| compound | symmetry | theory | E_form [eV atom⁻¹] | measured |
|---|---|---|---|---|
| La3Mo2N6 | I4/mmm | DFT-r2SCAN | -1.25 | - |
| YScRuIn | P4mm | DFT-r2SCAN | -0.58 | - |
| Rb3Ru2Br9 | P63/mmc | r²SCAN+rVV10 | -1.13 | - |
| PbCl2-type ThO2 | - | DFT-r2SCAN | -4.06 | ThO2 (fluorite, Fm-3m): formation enthalpy -292 kcal/mol |
| Ti2Pd9Pt | P4/mmm | DFT-r2SCAN | -0.47 | - |
| LiSrBi | Pnma | r²SCAN+rVV10 | -1.01 | - |
| orthorhombic PbHfO3 | Pbam | DFT-r2SCAN | -2.76 | - |
| MgAl2Si6O16 | P1 | DFT-r2SCAN | -3.02 | - |
| SrLa4Au5 | P4/mmm | DFT-r2SCAN | -0.83 | - |
| La6ScMg5 | Cmmm | DFT-r2SCAN | -0.08 | - |
| MoNi12Sb3 | P4/mmm | DFT-r2SCAN | -0.05 | - |
| sabinaite (Na4Zr2TiO4(CO3)4) | - | DFT-r2SCAN | -2.39 | - |
| CuRhSe4 | C2/m | DFT-r2SCAN | -0.26 | - |
| Sc3NiAl3Si2 | P-62m | DFT-r2SCAN | -0.77 | - |
| Tl3Nd3NpS8 | R-3m | r²SCAN+rVV10 | -1.70 | - |
| MgPtZn3 | Cmcm | DFT-r2SCAN | -0.36 | - |
| Cu2CdSiTe2S2 | Fmm2 | DFT-r2SCAN | -0.38 | - |
| Ti3V2Al3 | Immm | DFT-r2SCAN | -0.31 | - |
| Y3HfFe8 | R3m | DFT-r2SCAN | -0.02 | - |
| Ni2B | C2/m | DFT-r2SCAN | -0.27 | Ni2B (tetragonal, I4/mcm): formation enthalpy -63.8 kJ/mol (298 K) |
| TiPd12Ag3 | P4/mmm | DFT-r2SCAN | -0.20 | - |
| CsBiCdCl6 | P312 | r²SCAN+rVV10 | -1.56 | - |
| Mg2(OH)3Cl | Pnma | DFT-r2SCAN | -1.97 | (Mg(OH)2)3MgCl2 (phase not stated): formation enthalpy -3462.2 kJ/mol (298 K) |
| TlPbBr2Cl | Cmcm | r²SCAN+rVV10 | -1.13 | - |
| Y3Ag2In4 | C2/m | DFT-r2SCAN | -0.54 | - |
| Pm3AuO6 | P-1 | DFT-r2SCAN | -2.89 | - |
| NiPtP | Pmn21 | DFT-r2SCAN | -0.45 | - |
| NaSn2Cl5 | Pnnm | r²SCAN+rVV10 | -1.46 | - |
| NaMn(SO4)2 | C2/m | r²SCAN+U | -1.80 | - |
| La6Ag5Au | Cmmm | DFT-r2SCAN | -0.36 | - |
| K4Ti4OI12 | Cm | r²SCAN+U+rVV10 | -1.39 | - |
| ZrFeSn | P-62m | DFT-r2SCAN | -0.26 | - |